r2SCAN, of the electrons alone, at long wavelengths predicts that tetragonal perovskite potassium cadmium fluoride has a refractive index of 1.496 and a birefringence of 0.009. When KCdF3 (Pnma) is measured, the refractive index is 1.46 (at 589 nm).

r2SCAN, of the electrons alone, at long wavelengths predicts that TaNS (#166) has a refractive index of 3.116 and a birefringence of 1.234.